Simulation summary

According to r2SCAN+rVV10, the band of the antisymmetric C-H stretch of CH3 bonded to Si (4 modes per cell) at the reacting site after the step O-H* + SiMe3(NEt2) → O-SiMe2(NEt2)* + CH4 on Q³ α-cristobalite SiO2(101) surface (4.9 SiOH nm⁻²) (in-plane cell area of 1.6 nm²) (remark: such values missed their lab check in r2SCAN+rVV10; the product may have lower forms) has an intensity-weighted mean harmonic frequency of 3102 cm-1, an anharmonicity-corrected wavenumber (Morse model) of 2976 cm-1 and a vibrational wavenumber in the harmonic approximation with hydrogen exchanged for deuterium of 2294 cm-1.
According to DFT (r2SCAN), a Zn atom (bonded to 4 O; 2.93 Å from the defect) at an O vacancy holding two H (charge +2; as one H on metal and a hydroxyl; the missing O was bonded to 1 In, 1 Ga and 1 Zn; nearest metals Ga at 2.1 Å, Zn at 2.2 Å, In at 2.7 Å, Ga at 2.8 Å and Zn at 3.1 Å) in amorphous indium gallium zinc oxide with an atomic ratio of In:Ga:Zn = 1:4:1 (remark: not checked against measurements; a learned potential made the glass; without the cell's charged background, about 0.2 eV higher per unit of positive charge; with the core hole its sign may differ) has a Zn 1s XPS binding energy shift (initial-state approximation) referenced to the mean of all Zn sites in the defect-free film of 0.06 eV and an initial-state Zn 1s core-level shift (CLS) from the same atom's binding energy in the pristine structure of 0.01 eV.
At the DFT (PBEsol) level, the band of the umbrella of CH3 bonded to Al (the lower in wavenumber of 2 such; one mode per cell) at the reacting site before the step AlMe2* → AlMe* + Me* (earlier: AlMe3 monomer dissociates at its bond to Me) on bare amorphous-InGaZnO4 surface (in-plane cell area of 1.2 nm²) (remark: not checked against measurements; one small patch, and a learned potential made the glass) shows an infrared intensity I⊥ (per cell, field perpendicular to the surface plane) of 0.6 km/mol.
At the r2SCAN+rVV10 on rev-vdW-DF2 geometries level, an ordered monolayer of the phosphonic acid C12H27O3P (R-PO(OH)2 → RPO3H* + ½ H2, R = dodecyl) on bare θ-TaN(0001), ending in Ta (4.48 molecules per nm², 1 per cell) (remark: not checked against measurements; the uncoated surface has a lower, rebuilt form) shows a reaction energy per molecule relative to the uncoated surface and gas-phase molecules (negative = favorable) of -4.27 eV.
At the harmonic transition-state theory on optB88-vdW//rev-vdW-DF2 level, the reaction Ti(N(CH3)2)2(NH3)(Cp)* → Ti(HN(CH3)2)(N(CH3)2)(NH2)(Cp)* on N/Ti-terminated TiN(100) (remark: the same calculation in rev-vdW-DF2 missed its lab check on barriers; only an estimate, as no saddle converged; further bonds break past the saddle) shows a log10 of the forward rate constant in s⁻¹ at 200 °C of 0.7, a log10 of the forward rate constant in s⁻¹ at 300 °C of 2.8, a log10 of the forward rate constant in s⁻¹ at 400 °C of 4.2 and a log10(k_−1/s⁻¹), reverse step, T = 300 °C of 2.1.
At the RPBE//rev-vdW-DF2 level, SiH2Cl2(ads) on TiSi2(111) (C54 phase, Si-terminated, precovered with CH3 at 10.3 × 10¹⁴ cm⁻²) (in-plane cell area 1.36 nm²) (remark: the same calculation in rev-vdW-DF2 missed its lab check on clean surfaces; the surface itself rearranges; the layer rearranges into a lower form than its reference; an adsorbed state may be short-lived; the layer has a lower arrangement that the search missed; may include a further rebuilding of the surface) shows an adsorption energy (negative values indicate binding) of 0.16 eV.
According to optB86b-vdW on r2SCAN geometries, Pt migration by the interstitial mechanism in WN [Pm-3m] (remark: not checked against measurements) has an activation energy for migration in three dimensions of 4.06 eV, a dissolution energy of Pt at the rate-limiting saddle point (reference: bulk platinum) of 7.72 eV, an energy of the true interstitial relative to the lowest-energy configuration, in which it occupies a host site of 0.73 eV and a diffusion barrier between interstitial sites, excluding paths that rest on a host atom's site of 3.33 eV.
At the transition-state theory on r2SCAN+rVV10 level, one Cl2 molecule in Si22C22O33H66 supercell representing low-k OSG (SiCOH) with one terminal methyl per Si (remark: not checked against measurements; the glass is a bond-switching model; for the intact gas, which may also react with the glass; uncertain by an order of magnitude or more; a real film may be far more permeable; in some cells what the saddle joins is unconfirmed, or the barrier is only a lower bound for its path, or a lower path may be missing, or one of the path's saddles is unconfirmed, so the barrier may be too low, or the top is approximate, as no saddle converged) shows a 5-cell median of log₁₀ permeability at 25 °C in the dilute limit, with permeability in mol·m/(m²·s·Pa) of -22.4, a 5-cell median of log₁₀ permeability at 200 °C in the dilute limit, with permeability in mol·m/(m²·s·Pa) of -19.8 and a 5-cell median of log₁₀ permeability at 400 °C in the dilute limit, with permeability in mol·m/(m²·s·Pa) of -18.5.
According to HSE06 (partly with r2SCAN force constants) + T-matrix and Boltzmann transport, a Mn_{Ga} center in gallium nitride (1 × 10^20 defects per cm^3, each with charge +2 and 2 unpaired electrons, no scattering by free carriers, mean over crystal directions) (remark: the same calculation in r2SCAN missed its lab check on dopants that give free carriers; the defect's scattering is probably a little low; leaves out scattering by the defect's spin or reorientation; the change in the bonds probably reaches beyond the atoms calculated; from a small supercell, whose images affect the defect strongly) has a relative decrease in lattice thermal conductivity κL at room temperature of 34 % and an extra thermal resistivity at room temperature of 2.1 m K/kW.
According to DFT (r2SCAN), a Zn atom (bonded to 4 O; to 5 O without the defect; 3.64 Å from the defect) at an O vacancy holding one H (charge -1; as H on metal; the missing O was bonded to 1 In, 1 Ga and 1 Zn; nearest metals Zn at 1.5 Å, Ga at 1.8 Å, In at 2.0 Å, Ga at 2.7 Å and Zn at 3.5 Å) in amorphous indium gallium zinc oxide with an atomic ratio of In:Ga:Zn = 2:1:1 (remark: not checked against measurements; a learned potential made the glass; the structure isn't a minimum in HSE06; it may ionize in a larger cell; metals trap two of the electrons, and in HSE06 such forms are almost never as stable as charge +1; without the cell's charged background, about 0.2 eV higher per unit of positive charge; with the core hole its sign may differ) has a Zn 1s XPS binding energy shift (initial-state approximation) referenced to the mean of all Zn sites in the defect-free film of -0.07 eV and an initial-state Zn 1s core-level shift (CLS) from the same atom's binding energy in the pristine structure of -0.09 eV.
At the optB88-vdW//rev-vdW-DF2 level, the reaction NiCl2(g) + SiH(CH3)3(g) → Ni(s) + SiCl(CH3)3(g) + HCl(g) (remark: this method missed its lab check, putting depositions too far uphill) shows an electronic energy change of the reaction, ΔE of -2.33 eV, a Gibbs free energy of reaction at 200 °C and 1 bar partial pressure of each gas of -2.12 eV, a Gibbs free energy of reaction at 300 °C and 1 bar partial pressure of each gas of -2.08 eV and a Gibbs free energy of reaction at 400 °C and 1 bar partial pressure of each gas of -2.03 eV.
According to hybrid DFT (HSE06), a Ca_{Hf}-Cu_{i} pair in monoclinic hafnium oxide [P2_1/c, #14] (charge +2, spin 1/2, about C1 symmetry, nucleus: O with 3 Hf at 2.02 to 2.11 Å, 4.91 Å from the atom with the most spin) has a p-orbital spin population in the atom's PAW sphere of 0.017 electrons.
According to LAK on r2SCAN geometries, an O atom (bonded to 3 In and 1 Zn; 2.34 Å from the defect) at an O vacancy holding one H (charge +1; as H on metal; the missing O was bonded to 2 In, 1 Ga and 1 Zn; nearest metals Ga at 1.8 Å, Zn at 2.3 Å, In at 2.6 Å, In at 2.9 Å and In at 3.1 Å) in amorphous In-Ga-Zn oxide (In:Ga:Zn = 3:1:1) (remark: such values missed their lab check; a learned potential made the glass) has a ¹⁷O NMR quadrupolar coupling parameter C_Q of 3.92 MHz.
According to TASK, interstitial oxygen near the interface of SiO2 on Si3N4 (5.8 Å inward from interface 1 in amorphous SiO2, bonded to 1 O + 1 Si at q = 0 and to 2 Si at q = -2) (remark: one site in one model; a metastable level in HSE06; its depth differs with its charge; the same calculation in HSE06 missed its lab check) has an Et − Ev (0/-1), a-Si3N4 of 0.29 eV.
According to r2SCAN+rVV10 on rescaled r2SCAN geometries, oxygen trapped by the titanium vacancy in TiRu [Pm-3m, #221] (O coordinated by 1 Ru and 4 Ti, one Ru displaced from its own site onto the Ti sublattice, vacancy formation energy included, O supplied by H2O with H2 released, removed Ti referenced to elemental Ti) (remark: not checked against measurements) has a dissolution energy neglecting zero-point vibrations of 3.53 eV and an energy of dissolution (r2SCAN ZPVE included) of 3.31 eV.
At the rev-vdW-DF2 level, the reaction TiCp2* → Ti(Cp)* + (Cp)* on Si/Ti-terminated Ti5Si3(0001) (remark: the program warned about an electronic state) shows a dTS(Ti-C), breaking bond of 2.95 Å, an imaginary frequency of the transition state (magnitude, rigid slab) of 74 cm-1 and a zero-point energy correction to the forward activation energy of 0.14 eV.